DFT results

| Formula | Symmetry | Theory | Remark | Result |
|---|---|---|---|---|
| scandium trialuminide | Pm$\bar{3}$m, no. 221 | RPBE on rescaled r2SCAN geometries | not checked against measurements | bulk ballistic conductance per unit area along [1$\bar{1}$0] at 300 K 0.562 ×10¹⁵ S/m² |
| molybdenum disilicide | I4/mmm, no. 139 | PBEsol + non-self-consistent spin-orbit coupling on rescaled r2SCAN geometries | not checked against measurements | bulk ballistic conductance per unit area along [1$\bar{1}$$\bar{1}$] at 300 K 0.155 ×10¹⁵ S/m² |
| cobalt monosilicide | P2$_1$3, no. 198 | PBEsol on rescaled r2SCAN geometries | not checked against measurements | bulk ballistic conductance per unit area along [010] at 300 K 0.0757 ×10¹⁵ S/m² |
| osmium | P6$_3$/mmc, no. 194 | r²SCAN | not checked against measurements | bulk ballistic conductance per unit area along [11$\bar{2}$0] at 300 K 1.17 ×10¹⁵ S/m² |
| Co | P63/mmc | GGA-PBEsol | not checked against measurements | bulk ballistic conductance per unit area along [2$\bar{1}$$\bar{1}$0] at 300 K 1.12 ×10¹⁵ S/m² |
| molybdenum phosphide | P$\bar{6}$m2, no. 187 | PBEsol on rescaled r2SCAN geometries | not checked against measurements | bulk ballistic conductance per unit area along [2$\bar{1}$$\bar{1}$0] at 300 K 0.628 ×10¹⁵ S/m² |
| Mo2N | I41/amd | PBEsol + non-self-consistent spin-orbit coupling on rescaled r2SCAN geometries | not checked against measurements | bulk ballistic conductance per unit area along [1$\bar{1}$$\bar{1}$] at 300 K 0.908 ×10¹⁵ S/m² |
| tungsten | Im$\bar{3}$m, no. 229 | r²SCAN | not checked against measurements | bulk ballistic conductance per unit area along [011] at 300 K 0.791 ×10¹⁵ S/m² |
| Mo | Im-3m | RPBE on rescaled r2SCAN geometries | not checked against measurements | bulk ballistic conductance per unit area along [1$\bar{1}$$\bar{1}$] at 300 K 1.22 ×10¹⁵ S/m² |
| Ru2Si | Pnma | RPBE on rescaled r2SCAN geometries | not checked against measurements | bulk ballistic conductance per unit area along [100] at 300 K 0.500 ×10¹⁵ S/m² |
| ruthenium | P6$_3$/mmc, no. 194 | PBEsol on rescaled r2SCAN geometries | not checked against measurements | bulk ballistic conductance per unit area along [11$\bar{2}$0] at 300 K 1.47 ×10¹⁵ S/m² |
| cobalt aluminide | Pm$\bar{3}$m, no. 221 | RPBE on rescaled PBEsol geometries | not checked against measurements | bulk ballistic conductance per unit area along [110] at 300 K 0.419 ×10¹⁵ S/m² |